We ran r²SCAN with spin–orbit coupling on Mn2FeCuN (space group P4/mmm) and found that its Mn orbital magnetic moment (spin quantization axis along c) is 0.006 μ_B, its Fe orbital magnetic moment (spin quantization axis along c) is 0.053 μ_B, its N orbital magnetic moment (spin quantization axis along c) is -0.002 μ_B, its Mn orbital magnetic moment (spin quantization axis along a) is 0.012 μ_B and its Fe orbital magnetic moment (spin quantization axis along a) is 0.052 μ_B. We ran r²SCAN with spin–orbit coupling on orthorhombic Co5Ir (space group Amm2) and found that its Ir orbital magnetic moment (spin quantization axis along a) is 0.061 μ_B and its Ir orbital magnetic moment (spin quantization axis along c) is 0.054 μ_B. We ran r²SCAN with spin–orbit coupling on CrV2Se4S2 (space group P3m1) and found that its Cr orbital magnetic moment (spin quantization axis along a) is -0.011 μ_B. We ran r²SCAN with spin–orbit coupling on orthorhombic Fe3Co2Ni3 (space group Immm) and found that its orbital magnetic moment of cobalt with spins along the b axis is 0.076 μ_B. We ran r²SCAN with spin–orbit coupling on Cs3BaMn2F9 (space group P-3m1) and found that its Mn orbital magnetic moment (spin quantization axis along c) is 0.002 μ_B and its Mn orbital magnetic moment (spin quantization axis along a) is 0.002 μ_B. We ran r²SCAN with spin–orbit coupling on ThCr2Si2-type SrCo2P2 (space group I4/mmm) and found that its Co orbital magnetic moment (spin quantization axis along a) is 0.009 μ_B. When tetragonal Nb2WFe (space group P4/mmm) is calculated with r²SCAN with spin–orbit coupling, the W orbital magnetic moment (spin quantization axis along c) is -0.002 μ_B, the Nb orbital magnetic moment (spin quantization axis along a) is -0.024 μ_B and the W orbital magnetic moment (spin quantization axis along a) is -0.002 μ_B. We ran r²SCAN with spin–orbit coupling on Sc2MnCuC (space group P4/mmm) and found that its Mn orbital magnetic moment (spin quantization axis along c) is 0.009 μ_B and its Mn orbital magnetic moment (spin quantization axis along a) is 0.002 μ_B. We ran r²SCAN with spin–orbit coupling on orthorhombic MnPt2Cu5 (space group Pbam) and found that its Mn orbital magnetic moment (spin quantization axis along c) is 0.021 μ_B, its Pt orbital magnetic moment (spin quantization axis along c) is 0.017 μ_B, its orbital magnetic moment of manganese with spins along the b axis is 0.024 μ_B and its orbital magnetic moment of platinum with spins along the b axis is 0.015 μ_B. We ran r²SCAN with spin–orbit coupling on tetragonal MnNiGa2 (space group P4/mmm) and found that its Mn orbital magnetic moment (spin quantization axis along c) is 0.018 μ_B and its Mn orbital magnetic moment (spin quantization axis along a) is 0.011 μ_B. When orthorhombic Mg2FeRuGe2 (space group Ibam) is calculated with r²SCAN with spin–orbit coupling, the Fe orbital magnetic moment (spin quantization axis along c) is 0.065 μ_B, the Ru orbital magnetic moment (spin quantization axis along c) is 0.003 μ_B, the orbital magnetic moment of iron with spins along the b axis is 0.055 μ_B and the orbital magnetic moment of ruthenium with spins along the b axis is 0.000 μ_B. We ran r²SCAN with spin–orbit coupling on monoclinic Zr3Fe (space group C2/m) and found that its μ_orb of Fe (spins ∥ [0.43 0 1]) is 0.035 μ_B and its orbital magnetic moment of iron with spins along the b axis is 0.030 μ_B. When cubic MnPdPtCu (space group F-43m) is calculated with r²SCAN with spin–orbit coupling, the Pt orbital moment for magnetization along [110] is 0.018 μ_B. When Sc5CoPt4 (space group P4/mmm) is calculated with r²SCAN with spin–orbit coupling, the Co orbital moment for magnetization along [110] is 0.055 μ_B. When tetragonal YMnIrGe2 (space group I-4m2) is calculated with r²SCAN with spin–orbit coupling, the orbital magnetic moment of yttrium with spins along the b axis is 0.005 μ_B, the orbital magnetic moment of manganese with spins along the b axis is 0.048 μ_B, the μ_orb of Y (spins ∥ [1 0 −0.08]) is 0.002 μ_B and the μ_orb of Mn (spins ∥ [1 0 −0.08]) is 0.057 μ_B. We ran r²SCAN with spin–orbit coupling on tetragonal V2MoCo9 (space group P4/mmm) and found that its Mo orbital magnetic moment (spin quantization axis along c) is 0.003 μ_B and its Mo orbital magnetic moment (spin quantization axis along a) is -0.001 μ_B. We ran r²SCAN with spin–orbit coupling on tetragonal LiTlMnBr4 (space group I-4) and found that its Mn orbital magnetic moment (spin quantization axis along c) is 0.020 μ_B and its Mn orbital magnetic moment (spin quantization axis along a) is 0.009 μ_B. We ran r²SCAN with spin–orbit coupling on Ta2Mn3Si (space group P63/mmc) and found that its Ta orbital magnetic moment (spin quantization axis along c) is -0.007 μ_B, its Mn orbital magnetic moment (spin quantization axis along c) is 0.006 μ_B and its Mn orbital magnetic moment (spin quantization axis along a) is 0.013 μ_B. When tetragonal MnFe7 (space group I4/mmm) is calculated with r²SCAN with spin–orbit coupling, the Mn orbital magnetic moment (spin quantization axis along c) is -0.003 μ_B and the Mn orbital magnetic moment (spin quantization axis along a) is -0.002 μ_B. We ran r²SCAN with spin–orbit coupling on orthorhombic YFe10Si2 (space group Immm) and found that its Y orbital magnetic moment (spin quantization axis along c) is -0.009 μ_B, its Si orbital magnetic moment (spin quantization axis along c) is -0.002 μ_B, its Y orbital magnetic moment (spin quantization axis along a) is -0.011 μ_B and its Si orbital magnetic moment (spin quantization axis along a) is -0.003 μ_B. We ran r²SCAN with spin–orbit coupling on Ti6Co5Ir (space group Immm) and found that its Ir orbital magnetic moment (spin quantization axis along c) is 0.022 μ_B and its Ir orbital magnetic moment (spin quantization axis along a) is 0.022 μ_B. When cubic TiCoRuGe (space group F-43m) is calculated with r²SCAN with spin–orbit coupling, the Co orbital magnetic moment (spin quantization axis along c) is 0.040 μ_B and the Co orbital magnetic moment (spin quantization axis along a) is 0.038 μ_B. We ran r²SCAN with spin–orbit coupling on orthorhombic ThFe2SiC (space group Cmcm) and found that its Fe orbital magnetic moment (spin quantization axis along a) is 0.054 μ_B. When SrLaFeTiO6 (space group F-43m) is calculated with r²SCAN with spin–orbit coupling, the Fe orbital moment for magnetization along [1 −1 1] is 0.015 μ_B and the Fe orbital moment for magnetization along [110] is 0.015 μ_B.